First-principles data

HfSSe3Ta [#156], neutral S vacancy (VS), vs. pure elements, 24 atoms/cell / PET-OMat-S (machine-learned potential) (remark: doubtful: it includes the strain energy of another functional's geometry) / defect formation energy 2.59 eV
As4Ga8PSb3 [#160], neutral Ga vacancy (VGa) (site 7 of 8), vs. pure elements, 48 atoms/cell / r²SCAN / defect formation energy 3.68 eV
Ga2Pt3Sr [#191], neutral Sr-on-Ga antisite defect (SrGa), vs. pure elements, 36 atoms/cell / GGA-PBEsol / defect formation energy 2.80 eV
AuCu5Pt2 [#139], neutral Cu vacancy (VCu) (next to 2 Au, 6 Cu and 4 Pt), vs. pure elements, 32 atoms/cell / r²SCAN / defect formation energy 1.21 eV
HfNiCuIn [P-3m1], neutral Hf-on-Cu antisite, 32-atom cell, from the pure elements / r2SCAN+rVV10 / defect formation energy 2.25 eV
Cr9Ta4 [#166], neutral Ta vacancy (VTa) (16-fold site), Cr-rich limit, 52-atom supercell / r²SCAN / defect formation energy 5.60 eV
InPd2Zn [#225], neutral Pd vacancy (VPd), vs. pure elements, 32 atoms/cell / PET-OMAD-S (machine-learned potential) / defect formation energy 1.01 eV
Ca2FeLaO6 [#148], neutral Ca vacancy (VCa), vs. pure elements, 40 atoms/cell / HSE06 (remark: not the ground state; doubtful: it includes the strain energy of another functional's geometry) / defect formation energy 8.86 eV
Ca2ZnGa6 [C2/m], neutral Ga interstitial, 36-atom cell, from the pure elements / HSE06 (remark: doubtful: it includes the strain energy of another functional's geometry) / defect formation energy 1.47 eV
CoMnO3 [#148], neutral Mn vacancy (VMn), vs. pure elements, 40 atoms/cell / GGA-PBEsol (remark: doubtful) / defect formation energy 4.15 eV
Ge2HfO8Si [#12], neutral O vacancy (VO) (next to 2 Ge and 1 Si), vs. pure elements, 24 atoms/cell / GGA-PBEsol / defect formation energy 4.14 eV
AlGa3N2Sb2 [#1], neutral Ga vacancy (VGa) (site 1 of 6), vs. pure elements, 32 atoms/cell / GGA-PBEsol (remark: doubtful) / defect formation energy 1.14 eV
Hf2TiPt9 [P4/mmm], neutral N interstitial, 24-atom cell, from the pure elements / r²SCAN / defect formation energy 2.56 eV
Ba4I2PdSe [#10], neutral Pd interstitial (Pd_{i}), vs. pure elements, 32 atoms/cell / r²SCAN (remark: doubtful) / defect formation energy -0.32 eV
BiTi6Zn [#187], neutral Ti vacancy (VTi) (site 2 of 2), vs. pure elements, 24 atoms/cell / HSE06 (remark: doubtful: it includes the strain energy of another functional's geometry) / defect formation energy 1.53 eV
Ga5AlNP5 [Pm], neutral Ga vacancy (site 5 of 5), 24-atom cell, from the pure elements / GGA-PBEsol (remark: doubtful) / defect formation energy 4.10 eV
Hf2Sb3Sn [#115], neutral Sn vacancy (VSn), vs. pure elements, 24 atoms/cell / LDA+SOC (remark: doubtful: it includes the strain energy of another functional's geometry) / defect formation energy 0.52 eV
AsHf [#160], neutral As vacancy (VAs) (site 2 of 2), Hf-rich limit, 28-atom supercell / GGA-PBEsol / defect formation energy 1.30 eV
O12VW4 [#139], neutral vanadium interstitial, vs. pure elements, 34 atoms/cell / r2SCAN+D3(BJ) (remark: doubtful: it includes the strain energy of another functional's geometry) / defect formation energy -0.75 eV
In5GaAs3Sb3 [Cm], neutral Ga interstitial, 36-atom cell, from the pure elements / GGA-PBEsol (remark: doubtful) / defect formation energy 0.88 eV
AuSb5Ti10 [#5], neutral Sb vacancy (VSb) (next to 2 Au and 8 Ti), vs. pure elements, 32 atoms/cell / optPBE-vdW (remark: doubtful: it includes the strain energy of another functional's geometry) / defect formation energy 2.45 eV
BaGePdSi2 [#107], neutral Pd vacancy (VPd), vs. pure elements, 45 atoms/cell / SevenNet-0 (machine-learned potential) / defect formation energy 1.99 eV
RhSi2Ti2 [#127], neutral Rh vacancy (VRh), vs. pure elements, 30 atoms/cell / r²SCAN / defect formation energy 3.81 eV
O8Pb2TeU [#14], neutral O vacancy (VO) (site 2 of 4), vs. pure elements, 24 atoms/cell / GGA-PBEsol / defect formation energy 2.88 eV